Relaxed structures from a DFT study of these cases:
- HfCl4 adsorbed on a full inhibitor layer of butylsilane (bound by SiH3(nBu) → SiC4H11* + ½ H2; 4.7 per nm²) on bare W(110)
- the reaction HfCl4 → HfCl3* + Cl* at a full inhibitor layer of butylsilane (bound by SiH3(nBu) → SiC4H11* + ½ H2; 4.7 per nm²) on bare W(110)
- the reaction W-[C4H11Si]* + HfCl4 → W-HfCl3* + [C4H11Si]Cl at a full inhibitor layer of butylsilane (bound by SiH3(nBu) → SiC4H11* + ½ H2; 4.7 per nm²) on bare W(110)
- HfCl4 adsorbed on a full inhibitor layer of butylsilane (bound by SiH3(nBu) → SiC4H11* + ½ H2; 4.7 per nm²), less one molecule per cell, on bare W(110)
- the reaction [C4H10Si]H* + HfCl4 → [C4H10Si]HfCl3* + HCl at a full inhibitor layer of butylsilane (bound by SiH3(nBu) → SiC4H11* + ½ H2; 4.7 per nm²), less one molecule per cell, on bare W(110)
- the reaction HfCl4 → HfCl3* + Cl* at a full inhibitor layer of butylsilane (bound by SiH3(nBu) → SiC4H11* + ½ H2; 4.7 per nm²), less one molecule per cell, on bare W(110)

They can include metastable forms and reference structures, such as a clean host or a free molecule. Learned potentials proposed many of the starting structures, and made any amorphous part.

A slab (C28Cl4H77HfSi7W84), relaxed in r2SCAN+rVV10 with the first 42 atoms held:
201
Lattice="12.9382 0 0 -5.9863 11.47 0 0 0 32.5" pbc="T T F"
W 3.862 0.273 6
W 11.586 0.819 6
W 6.373 1.365 6
W 1.159 1.912 6
W 8.883 2.458 6
W 3.669 3.004 6
W -1.545 3.55 6
W 6.179 4.096 6
W 0.965 4.643 6
W 8.69 5.189 6
W 3.476 5.735 6
W -1.738 6.281 6
W 5.986 6.827 6
W 0.772 7.374 6
W 8.497 7.92 6
W 3.283 8.466 6
W -1.931 9.012 6
W 5.793 9.558 6
W 0.579 10.104 6
W -4.635 10.651 6
W 3.09 11.197 6
W 0 0 8.235
W 7.724 0.546 8.235
W 2.51 1.092 8.235
W 10.235 1.639 8.235
W 5.021 2.185 8.235
W -0.193 2.731 8.235
W 7.531 3.277 8.235
W 2.317 3.823 8.235
W 10.042 4.37 8.235
W 4.828 4.916 8.235
W -0.386 5.462 8.235
W 7.338 6.008 8.235
W 2.124 6.554 8.235
W -3.09 7.101 8.235
W 4.635 7.647 8.235
W -0.579 8.193 8.235
W 7.145 8.739 8.235
W 1.931 9.285 8.235
W -3.283 9.832 8.235
W 4.441 10.378 8.235
W -0.772 10.924 8.235
W 5.99 6.822 10.448
W -4.627 10.661 10.439
W 3.858 0.277 10.482
W 11.577 0.821 10.47
W 6.361 1.349 10.451
W 1.157 1.922 10.45
W 8.873 2.46 10.477
W 3.667 3.009 10.456
W -1.551 3.55 10.454
W 6.197 4.083 10.467
W 0.972 4.642 10.489
W 8.693 5.204 10.461
W 3.483 5.727 10.48
W -1.743 6.281 10.456
W 0.764 7.364 10.452
W 8.484 7.932 10.482
W 3.282 8.464 10.481
W -1.932 9.016 10.48
W 5.8 9.552 10.486
W 0.585 10.097 10.468
W 3.102 11.194 10.474
W 2.501 1.133 12.637
W 7.517 3.274 12.621
W 4.845 4.904 12.643
W 7.156 8.73 12.626
W 7.704 0.574 12.67
W 10.229 1.63 12.732
W 5.04 2.229 12.687
W -0.185 2.724 12.684
W 10.033 4.345 12.672
W -0.398 5.46 12.676
W 7.34 6.018 12.702
W 2.109 6.595 12.688
W -3.09 7.102 12.715
W 4.679 7.667 12.705
W -0.567 8.195 12.7
W 1.921 9.284 12.654
W -3.311 9.862 12.733
W 4.446 10.358 12.745
W -0.78 10.914 12.702
W -5.961 11.451 12.655
W 2.35 3.846 12.79
H 6.994 11.325 14.435
Si 4.044 0.8 14.536
H 7.735 0.761 14.475
H 10.28 1.742 14.532
H 5.115 2.155 14.52
H 10.014 4.228 14.462
H -0.339 5.59 14.482
H 7.273 5.8 14.516
Si 3.796 6.116 14.528
H 2.222 6.803 14.52
H 4.585 7.668 14.529
H -0.498 8.385 14.522
H -3.458 9.785 14.525
H -0.719 11.07 14.528
Si 11.966 1.256 14.582
H 2.247 3.797 14.617
Si 0.544 4.124 14.609
Si 8.989 5.622 14.577
Si -2.22 8.526 14.59
H 4.413 10.349 14.575
Si 2.76 10.824 14.556
H 4.542 3.72 16.087
H 5.903 4.794 16.181
H 6.479 10.301 16.206
C 3.8 0.805 16.401
C 11.806 0.863 16.434
H 9.516 3.31 16.384
C 4 5.782 16.379
C 2.478 10.664 16.401
C 0.416 4.266 16.483
C 9.081 5.429 16.45
C -2.33 8.594 16.468
H 1.388 10.628 16.499
H 2.934 0.17 16.62
H 10.752 0.623 16.599
C 4.925 4.587 16.633
H 2.713 8.532 16.599
H 3.49 1.823 16.655
H -0.658 4.157 16.699
H -2.856 5.779 16.728
H -3.311 8.159 16.7
H -5.196 11.379 16.733
H 7.864 3.673 16.829
H 0.666 5.299 16.758
H 3.014 5.613 16.828
H 4.401 6.694 16.832
H -1.041 6.893 16.85
H -2.4 9.64 16.778
H 8.771 0.118 16.908
H 1.169 2.275 16.886
H 8.37 6.113 16.929
H 4.183 9.426 16.915
C 6.679 11.148 16.875
H 12.009 1.754 17.035
C 8.901 4.001 16.975
H -0.667 10.852 16.983
H 5.846 1.049 17.063
C 3.097 9.443 17.075
H -0.295 8.436 17.174
C 4.991 0.39 17.262
C 1.231 3.282 17.314
H 2.29 3.556 17.261
C -1.242 7.887 17.267
H 6.927 8.621 17.857
C 5.118 4.227 18.103
H 5.708 3.304 18.153
C 6.443 10.688 18.309
C 9.282 3.872 18.447
H 9.737 1.749 18.451
H 6.747 5.612 18.455
H -4.661 9.533 18.538
H 5.371 10.536 18.469
H 4.145 3.991 18.552
H 10.328 4.183 18.57
C 2.785 9.415 18.567
C 7.194 9.392 18.587
C 4.645 0.414 18.747
C -1.626 7.754 18.738
H 1.698 9.399 18.69
H 8.061 2.13 18.848
H -0.275 2.968 18.812
C 0.788 3.239 18.773
H -2.567 7.195 18.802
C 5.808 5.307 18.925
H 3.056 7.289 18.88
H -2.266 11.313 18.898
H 4.411 1.442 19.038
C 9.096 2.458 18.981
H 8.687 4.574 19.041
H 5.186 6.196 19.024
H 3.12 10.356 19.022
H 6.748 11.467 19.017
H 1.643 1.282 19.148
H -1.84 8.751 19.143
H 0.858 4.246 19.2
H -0.378 6.052 19.198
H 4.494 8.257 19.215
C 3.404 8.237 19.298
H -0.092 10.262 19.449
H 6.692 0.361 19.473
H 0.387 7.603 19.54
C 1.599 2.268 19.617
C -0.562 7.061 19.574
H 6.941 8.984 19.571
C -0.248 11.325 19.643
H 2.628 2.614 19.737
H 6.041 4.954 19.932
H 9.334 2.39 20.044
H 3.156 8.245 20.362
H 1.173 2.146 20.615
H -0.862 6.977 20.621
H -0.502 11.434 20.699
Cl 8.407 6.836 21.15
Cl -3.61 10.524 21.379
Cl 5.762 9.418 22.126
Hf 7.994 8.84 22.213
Cl -4.388 8.568 24.426

A slab (C28Cl4H77HfSi7W84), relaxed in r2SCAN+rVV10 with the first 42 atoms held:
201
Lattice="12.9382 0 0 -5.9863 11.47 0 0 0 32.5" pbc="T T F"
W 3.862 0.273 6
W 11.586 0.819 6
W 6.373 1.365 6
W 1.159 1.912 6
W 8.883 2.458 6
W 3.669 3.004 6
W -1.545 3.55 6
W 6.179 4.096 6
W 0.965 4.643 6
W 8.69 5.189 6
W 3.476 5.735 6
W -1.738 6.281 6
W 5.986 6.827 6
W 0.772 7.374 6
W 8.497 7.92 6
W 3.283 8.466 6
W -1.931 9.012 6
W 5.793 9.558 6
W 0.579 10.104 6
W -4.635 10.651 6
W 3.09 11.197 6
W 0 0 8.235
W 7.724 0.546 8.235
W 2.51 1.092 8.235
W 10.235 1.639 8.235
W 5.021 2.185 8.235
W -0.193 2.731 8.235
W 7.531 3.277 8.235
W 2.317 3.823 8.235
W 10.042 4.37 8.235
W 4.828 4.916 8.235
W -0.386 5.462 8.235
W 7.338 6.008 8.235
W 2.124 6.554 8.235
W -3.09 7.101 8.235
W 4.635 7.647 8.235
W -0.579 8.193 8.235
W 7.145 8.739 8.235
W 1.931 9.285 8.235
W -3.283 9.832 8.235
W 4.441 10.378 8.235
W -0.772 10.924 8.235
W 6.358 1.355 10.444
W 1.159 1.911 10.445
W -1.544 3.555 10.45
W 0.787 7.354 10.431
W 3.851 0.267 10.491
W 11.563 0.814 10.477
W 8.869 2.47 10.466
W 3.666 3.015 10.464
W 6.198 4.1 10.468
W 0.974 4.629 10.475
W 8.704 5.204 10.464
W 3.475 5.715 10.46
W -1.743 6.282 10.455
W 5.985 6.844 10.477
W 8.507 7.928 10.507
W 3.302 8.476 10.48
W -1.933 9.016 10.473
W 5.788 9.571 10.482
W 0.578 10.107 10.453
W -4.645 10.642 10.463
W 3.09 11.2 10.476
W 7.697 0.585 12.633
W 2.485 1.109 12.644
W 7.542 3.281 12.634
W 4.573 7.601 12.626
W -0.526 8.159 12.642
W 0.02 0.029 12.664
W 10.245 1.667 12.698
W 5.051 2.218 12.65
W -0.191 2.721 12.678
W 10.053 4.364 12.666
W 4.882 4.914 12.682
W -0.389 5.452 12.658
W 7.398 6.002 12.726
W 2.124 6.555 12.67
W -3.041 7.1 12.736
W 7.119 8.749 12.705
W 1.883 9.279 12.664
W -0.82 10.909 12.717
W 2.335 3.826 12.791
W -3.347 9.836 12.795
W 4.342 10.408 12.841
H 6.992 7.286 13.96
H 0.709 8.64 13.985
H 7.809 0.75 14.488
Si 4.021 0.883 14.549
H 10.291 1.72 14.516
H 5.126 2.203 14.481
H 10.109 4.409 14.524
H 5.093 4.941 14.459
H -0.32 5.614 14.456
H 2.108 6.681 14.478
Cl 5.328 8.912 14.545
H -0.678 11.208 14.509
H 6.92 11.331 14.455
Si 11.957 1.304 14.604
H 2.229 3.716 14.613
Si 0.487 4.104 14.615
Si 8.517 4.854 14.616
Si 3.546 5.731 14.554
Si -1.831 8.735 14.555
H -3.409 9.773 14.613
Si 2.379 10.651 14.632
H 3.983 11.012 14.577
Hf 8.374 7.941 15.313
H 6.953 3.4 15.637
H 9.159 2.176 16.08
C 7.837 3.876 16.09
H -0.852 10.041 16.332
C 3.849 0.901 16.414
C 3.589 5.742 16.428
C -1.382 9.086 16.363
C 12.066 1.125 16.475
H 3.99 3.638 16.524
C 0.364 4.331 16.478
C 2.11 10.399 16.471
H 5.421 10.57 16.543
H 0.188 0.899 16.622
Cl -3.172 6.459 16.625
H 1.033 10.24 16.581
H 5.969 0.541 16.736
H 3.135 1.694 16.652
H -0.711 4.232 16.672
H 5.399 4.634 16.717
H 0.582 5.385 16.683
H 4.051 6.682 16.738
H -0.782 7.033 16.709
Cl 6.555 7.066 16.657
H 2.508 8.296 16.7
H -2.641 11.442 16.696
C 8.66 2.817 16.815
H 7.445 4.618 16.791
H 2.558 5.766 16.792
Cl -4.715 9.839 16.801
H -1.075 2.088 16.946
H 0.509 8.182 16.912
H -2.296 9.278 16.924
H 3.925 9.285 16.924
H 1.163 2.399 17.014
C 4.352 4.55 17.006
H 2.322 11.342 16.984
C 11.264 0.007 17.132
H 10.2 0.249 17.095
C -0.557 8.028 17.094
C 2.854 9.24 17.132
C 5.145 1.091 17.203
H 5.45 2.142 17.166
H 10.382 4.011 17.281
H 7.963 2.167 17.362
C 1.171 3.418 17.394
H 2.213 3.72 17.377
C 9.689 3.349 17.804
H 10.274 2.502 18.161
C 4.261 4.412 18.534
C -0.854 8.05 18.593
C 2.646 9.238 18.644
C 5.675 11.15 18.578
H 6.765 11.118 18.647
C 5.002 0.643 18.654
H 8.56 4.972 18.722
H -1.941 8.042 18.728
H -1.21 11.042 18.67
H -0.409 3.276 18.843
H 4.288 3.349 18.792
C 0.679 3.409 18.838
H 5.346 10.128 18.788
H 3.288 4.777 18.881
H 1.576 9.176 18.863
C 9.107 4.073 19.008
H 6.344 4.694 19.037
H -0.71 5.939 18.971
H 3.055 7.136 18.992
H -0.502 8.993 19.025
H 2.979 10.202 19.041
H 7.125 0.451 19.064
H 4.128 1.134 19.095
H 5.417 6.183 19.057
H 0.826 6.792 19.145
H 4.464 8.174 19.142
H 1.221 1.341 19.214
H 0.86 4.387 19.291
C 5.373 5.121 19.294
C -0.251 6.865 19.324
C 3.392 8.114 19.343
C 6.24 0.933 19.49
H 6.437 2.008 19.534
H 10.017 0.686 19.594
H 11.517 1.611 19.587
H 8.429 3.419 19.563
C 11.106 0.603 19.655
C 1.342 2.325 19.675
H 9.901 4.383 19.693
H 2.412 2.512 19.777
H 5.237 5.019 20.373
H -0.406 6.927 20.403
H 3.25 8.147 20.425
H 6.128 0.571 20.514
H 11.353 0.223 20.648
H 0.917 2.278 20.68

A slab (C24Cl4H66HfSi6W84), relaxed in r2SCAN+rVV10 with the first 42 atoms held:
185
Lattice="12.9382 0 0 -5.9863 11.47 0 0 0 27.5" pbc="T T F"
W 3.862 0.273 6
W 11.586 0.819 6
W 6.373 1.365 6
W 1.159 1.912 6
W 8.883 2.458 6
W 3.669 3.004 6
W -1.545 3.55 6
W 6.179 4.096 6
W 0.965 4.643 6
W 8.69 5.189 6
W 3.476 5.735 6
W -1.738 6.281 6
W 5.986 6.827 6
W 0.772 7.374 6
W 8.497 7.92 6
W 3.283 8.466 6
W -1.931 9.012 6
W 5.793 9.558 6
W 0.579 10.104 6
W -4.635 10.651 6
W 3.09 11.197 6
W 0 0 8.235
W 7.724 0.546 8.235
W 2.51 1.092 8.235
W 10.235 1.639 8.235
W 5.021 2.185 8.235
W -0.193 2.731 8.235
W 7.531 3.277 8.235
W 2.317 3.823 8.235
W 10.042 4.37 8.235
W 4.828 4.916 8.235
W -0.386 5.462 8.235
W 7.338 6.008 8.235
W 2.124 6.554 8.235
W -3.09 7.101 8.235
W 4.635 7.647 8.235
W -0.579 8.193 8.235
W 7.145 8.739 8.235
W 1.931 9.285 8.235
W -3.283 9.832 8.235
W 4.441 10.378 8.235
W -0.772 10.924 8.235
W 0.761 7.356 10.446
W 3.859 0.276 10.489
W 11.59 0.826 10.453
W 6.378 1.338 10.472
W 1.158 1.918 10.46
W 8.874 2.477 10.455
W 3.673 3.005 10.459
W -1.547 3.55 10.452
W 6.194 4.086 10.468
W 0.971 4.635 10.493
W 8.692 5.212 10.46
W 3.485 5.727 10.483
W -1.744 6.281 10.454
W 5.988 6.825 10.451
W 8.481 7.941 10.487
W 3.271 8.463 10.474
W -1.931 9.019 10.484
W 5.79 9.559 10.498
W 0.587 10.082 10.465
W -4.626 10.662 10.451
W 3.1 11.202 10.478
W 7.716 0.554 12.629
W 7.51 3.261 12.605
W 7.163 8.729 12.643
W 1.948 9.319 12.607
W 2.503 1.125 12.658
W 10.2 1.635 12.672
W 5.043 2.236 12.703
W -0.207 2.695 12.713
W 10.033 4.357 12.661
W 4.842 4.912 12.662
W -0.399 5.447 12.683
W 7.343 6.017 12.699
W 2.103 6.594 12.671
W -3.076 7.111 12.723
W 4.666 7.691 12.706
W -0.56 8.177 12.684
W 4.425 10.366 12.672
W -0.736 10.915 12.722
W -5.972 11.446 12.678
W 2.34 3.844 12.784
W -3.297 9.865 12.757
H 9.989 1.477 14.431
Si 4.078 0.798 14.547
H 5.113 2.212 14.522
H 9.929 4.172 14.454
H -0.296 5.564 14.503
H 7.3 5.72 14.51
Si 3.775 6.142 14.529
H 2.169 6.753 14.497
H 4.584 7.727 14.519
H -0.436 8.358 14.482
H -0.538 11.144 14.499
H 6.869 11.235 14.473
Si 11.767 1.144 14.554
H 2.238 3.868 14.609
Si 0.529 4.083 14.619
Si 9.018 5.643 14.579
Si -2.163 8.535 14.598
H -3.416 9.767 14.562
H 4.105 10.393 14.975
H 2.403 8.787 15.745
H 1.762 10.429 15.838
C 3.907 10.316 16.067
H 9.266 0.872 16.345
H 6.01 5.758 16.267
C 2.514 9.751 16.252
C 4.053 0.781 16.431
C 11.428 0.884 16.403
C 3.869 6.012 16.408
Cl 7.142 8.595 16.437
H 4.663 9.617 16.431
H 9.334 3.324 16.527
C 0.463 4.138 16.499
C 9.126 5.48 16.45
C -2.101 8.543 16.484
H -0.734 6.872 16.628
C 10.075 0.218 16.693
H 6.192 0.954 16.707
H 3.814 1.806 16.735
H 5.151 4.3 16.695
H -2.769 5.716 16.702
H 3.215 0.163 16.772
H 12.255 0.299 16.821
H 2.366 3.23 16.839
H -0.594 4.042 16.777
H 0.765 5.147 16.807
H 3.004 5.455 16.779
H 3.776 7.034 16.801
H -3.011 8.036 16.821
H 0.028 8.429 16.819
H -2.177 9.572 16.846
H -0.384 10.783 16.769
H 11.463 1.862 16.896
H 1.048 2.088 16.875
H 7.711 3.892 16.86
C 5.183 5.382 16.879
H 8.511 6.254 16.918
C 8.77 4.115 17.039
C 5.364 0.336 17.079
C -0.872 7.861 17.083
C 1.338 3.097 17.192
H 2.288 9.604 17.312
H 9.944 0.122 17.778
C 5.498 5.65 18.346
C 9.065 4.069 18.535
H 5.597 6.739 18.481
C 5.327 0.396 18.604
H 6.473 5.219 18.591
C -0.962 7.719 18.599
C 1.332 3.183 18.718
H 10.139 4.23 18.684
Hf 7.168 9.114 18.682
H 7.475 0.206 18.849
H 9.154 1.92 18.759
H 0.5 6.138 18.84
H -1.816 7.079 18.849
H 5.23 1.442 18.921
Cl -4.576 11.064 18.929
H 1.696 4.171 19.018
H 8.571 4.915 19.022
H 1.18 7.76 18.961
H -1.183 8.7 19.037
H 0.608 10.162 19.022
H -1.562 11.357 18.961
H -0.427 1.956 19.074
H 2.059 2.463 19.109
H 7.562 2.609 19.07
H -0.753 3.691 19.056
C 8.635 2.773 19.199
H 4.274 4.069 19.172
H 3.494 5.651 19.177
C 0.309 7.147 19.213
C 0.571 11.232 19.24
C 4.448 5.139 19.319
C -0.027 2.933 19.357
Cl 5.035 9.471 19.494
Cl 8.274 7.54 19.952
H 8.846 2.777 20.27
H 0.243 7.091 20.301
H 0.575 11.352 20.325
H 0.041 2.962 20.446
H 4.756 5.291 20.354

A slab (C24H66Si6W84), relaxed in r2SCAN+rVV10 with the first 42 atoms held:
180
Lattice="12.9382 0 0 -5.9863 11.47 0 0 0 27.5" pbc="T T F"
W 3.862 0.273 6
W 11.586 0.819 6
W 6.373 1.365 6
W 1.159 1.912 6
W 8.883 2.458 6
W 3.669 3.004 6
W -1.545 3.55 6
W 6.179 4.096 6
W 0.965 4.643 6
W 8.69 5.189 6
W 3.476 5.735 6
W -1.738 6.281 6
W 5.986 6.827 6
W 0.772 7.374 6
W 8.497 7.92 6
W 3.283 8.466 6
W -1.931 9.012 6
W 5.793 9.558 6
W 0.579 10.104 6
W -4.635 10.651 6
W 3.09 11.197 6
W 0 0 8.235
W 7.724 0.546 8.235
W 2.51 1.092 8.235
W 10.235 1.639 8.235
W 5.021 2.185 8.235
W -0.193 2.731 8.235
W 7.531 3.277 8.235
W 2.317 3.823 8.235
W 10.042 4.37 8.235
W 4.828 4.916 8.235
W -0.386 5.462 8.235
W 7.338 6.008 8.235
W 2.124 6.554 8.235
W -3.09 7.101 8.235
W 4.635 7.647 8.235
W -0.579 8.193 8.235
W 7.145 8.739 8.235
W 1.931 9.285 8.235
W -3.283 9.832 8.235
W 4.441 10.378 8.235
W -0.772 10.924 8.235
W 5.987 6.826 10.449
W 0.761 7.357 10.446
W -4.626 10.663 10.449
W 3.859 0.276 10.488
W 11.589 0.828 10.455
W 6.379 1.339 10.472
W 1.157 1.917 10.458
W 8.875 2.476 10.459
W 3.673 3.004 10.457
W -1.549 3.55 10.455
W 6.195 4.086 10.466
W 0.97 4.635 10.491
W 8.693 5.211 10.461
W 3.484 5.728 10.481
W -1.744 6.28 10.454
W 8.481 7.941 10.484
W 3.271 8.463 10.475
W -1.93 9.019 10.484
W 5.79 9.56 10.496
W 0.587 10.083 10.465
W 3.1 11.202 10.48
W 7.717 0.554 12.633
W 7.512 3.26 12.608
W 7.162 8.73 12.637
W 1.949 9.318 12.61
W 2.505 1.124 12.657
W 10.204 1.633 12.684
W 5.043 2.235 12.704
W -0.204 2.697 12.716
W 10.03 4.357 12.671
W 4.845 4.91 12.655
W -0.401 5.448 12.681
W 7.339 6.021 12.697
W 2.103 6.591 12.67
W -3.078 7.11 12.719
W 4.666 7.692 12.708
W -0.559 8.178 12.684
W 4.425 10.364 12.671
W -0.736 10.914 12.722
W -5.972 11.447 12.677
W 2.343 3.842 12.775
W -3.298 9.866 12.755
Si 4.08 0.791 14.547
H 10.023 1.46 14.454
H 5.108 2.213 14.525
H 9.932 4.202 14.472
H -0.298 5.574 14.498
H 7.278 5.734 14.502
Si 3.776 6.138 14.519
H 2.168 6.753 14.494
H 4.575 7.708 14.532
H -0.445 8.353 14.487
H -0.519 11.153 14.493
H 6.841 11.198 14.462
Si 11.791 1.156 14.564
H 2.256 3.837 14.597
Si 0.551 4.103 14.61
Si 8.999 5.657 14.58
Si -2.17 8.533 14.593
H -3.442 9.753 14.555
H 4.26 10.325 15.049
H 2.621 8.684 15.834
H 1.94 10.302 15.997
C 4.093 10.25 16.144
H 5.859 5.097 16.322
C 4.057 0.758 16.433
H 9.357 0.771 16.43
C 11.515 0.897 16.424
C 3.866 5.903 16.383
C 2.724 9.633 16.366
H 9.326 3.384 16.532
C 0.481 4.142 16.488
C 9.063 5.532 16.457
C -2.137 8.559 16.475
H 4.892 9.588 16.498
H 3.357 4.96 16.601
H 5.8 6.816 16.64
H 3.819 1.78 16.747
H 1.036 2.054 16.665
H -2.852 5.818 16.734
H -0.893 6.795 16.673
H -0.334 10.788 16.69
H 3.219 0.137 16.768
C 10.209 0.163 16.759
H 12.375 0.352 16.827
H 6.182 0.978 16.768
H -0.586 4.114 16.752
H 0.853 5.114 16.832
H -3.097 8.146 16.806
H -2.13 9.597 16.816
H 11.511 1.88 16.906
H 7.7 3.91 16.911
C 5.311 5.865 16.881
H 8.4 6.292 16.888
H 3.302 6.698 16.885
H -0.031 8.299 16.86
H 2.314 3.172 17.044
C 5.37 0.304 17.074
C 8.758 4.16 17.06
C -0.976 7.797 17.11
C 1.239 3.007 17.17
H 2.538 9.453 17.429
H 10.114 0.07 17.849
H 5.4 3.431 18.134
C 5.439 5.581 18.376
C 9.096 4.109 18.548
C 5.306 0.238 18.598
H 3.852 4.111 18.637
C -1.109 7.686 18.625
H 9.198 1.954 18.724
C 0.926 2.87 18.656
H 10.174 4.276 18.67
H 6.493 5.672 18.659
H 1.407 0.763 18.813
H -0.157 2.745 18.783
C 4.934 4.196 18.762
H 7.454 0.165 18.892
H 0.163 5.957 18.921
H 4.9 6.347 18.944
H -2.032 7.145 18.865
H 0.69 10.056 18.874
H -1.561 11.125 18.893
H 5.149 1.245 19.001
H 1.016 7.497 19.018
H -1.228 8.69 19.046
H 7.618 2.63 19.112
H 8.604 4.944 19.059
H 2.743 1.833 19.221
C 8.695 2.796 19.202
H 1.184 3.805 19.166
C 0.573 11.091 19.203
C 1.662 1.706 19.303
C 0.081 6.988 19.271
H 5.161 3.959 19.804
H 8.947 2.777 20.265
H 0.54 11.094 20.295
H 1.414 1.61 20.362
H -0.004 6.965 20.359
